## Po1 Zr1 (#194)
r2SCAN meta-GGA results
heat of formation: -0.51 eV per atom

## C10H11NO4 (#2)
r2SCAN+rVV10 results
heat of formation: -0.37 eV per atom

## Al1 Li1 Sb2 Sr1 (#156)
r2SCAN+rVV10 results
heat of formation: -0.76 eV per atom

## As1 I2 Th2 (#164)
r2SCAN+rVV10 results
heat of formation: -1.42 eV per atom

## C7H14N2O4 (#2)
r2SCAN+rVV10 results
heat of formation: -0.45 eV per atom

## θ-TaN (#187)
r2SCAN meta-GGA results
heat of formation: -1.34 eV per atom
experiment: TaN (phase not stated): formation enthalpy -58.2 kcal/mol (298 K)

## Ag1 Al2 Au2 Sr1 (#164)
r2SCAN meta-GGA results
heat of formation: -0.56 eV per atom

## K1 Na1 Sb1 Tl1 (#216)
r2SCAN+rVV10 results
heat of formation: -0.37 eV per atom

## LaSc2Ir9 (R-3m)
r2SCAN meta-GGA results
heat of formation: -0.58 eV per atom

## Ho1 In5 Rh1 (#123)
r2SCAN meta-GGA results
heat of formation: -0.53 eV per atom

## C10H12N2O (#2)
r2SCAN+rVV10 results
heat of formation: -0.12 eV per atom

## Al3 Ni1 Ru2 (#65)
r2SCAN meta-GGA results
heat of formation: -0.78 eV per atom